DFT results

* (110)-oriented Cr5Ir surface [P4/mmm], 4.0 Å thick film: r²SCAN (remark: doubtful: it includes the strain energy of another functional's geometry) surface energy 2.51 J/m²
* VCo3 [Pm-3m], (311) surface, 6.3 Å film: MEAM (force field) surface energy 2.37 J/m²
* (100)-oriented Zr2Co2Sn surface [P4/mbm], 3.5 Å thick film: HSEsol (remark: doubtful: it includes the strain energy of another functional's geometry) surface energy 2.06 J/m²
* (110)-oriented Fe3CoPt4 surface [P4/mmm], 5.7 Å thick film: r²SCAN surface energy 2.26 J/m²
* (11-20)-oriented B5P2AsSb2 surface [R3m], 3.4 Å thick film: MS0 (remark: doubtful: it includes the strain energy of another functional's geometry) surface energy 0.91 J/m²
* (010)-oriented Tm2Ni2Al surface [Immm], 5.3 Å thick film: PBEsol surface energy 1.56 J/m²
* RuAsTe [P21/c], (001) surface, 5.9 Å film: optB88-vdW (remark: doubtful: it includes the strain energy of another functional's geometry) surface energy 1.14 J/m²
* (100)-oriented calcium metagermanate perovskite surface [Pnma], 8.0 Å thick film: r²SCAN surface energy 1.32 J/m²
* (100)-oriented LiCaBi surface [Pnma], 15.4 Å thick film: r²SCAN surface energy 0.88 J/m²
* (10-10)-oriented Mg2Co3Ga surface [P6_3/mmc], 8.4 Å thick film: HSE06 (remark: doubtful: it includes the strain energy of another functional's geometry) surface energy 1.44 J/m²
* (110)-oriented MoPd8 surface [I4/mmm], 5.8 Å thick film: r²SCAN surface energy 1.58 J/m²
* (10-10)-oriented KRhTe2 surface [P-3m1], 10.6 Å thick film: HSE06 (remark: doubtful: it includes the strain energy of another functional's geometry) surface energy 0.41 J/m²
* (010)-oriented CdZn2O3 surface [Cc], 10.1 Å thick film: HISS (remark: doubtful: it includes the strain energy of another functional's geometry) surface energy 0.99 J/m²
* (10-10)-oriented Co3Si2 surface [P-3m1], 9.7 Å thick film: r²SCAN (remark: doubtful: it includes the strain energy of another functional's geometry) surface energy 3.07 J/m²
* (010)-oriented K2N2F surface [C2/m], 7.6 Å thick film: HSE06 (remark: doubtful: it includes the strain energy of another functional's geometry) surface energy 0.24 J/m²
* (11-20)-oriented Au3Sb2 surface [R-3m], 4.0 Å thick film: rev-vdW-DF2 (remark: doubtful: it includes the strain energy of another functional's geometry) surface energy 0.85 J/m²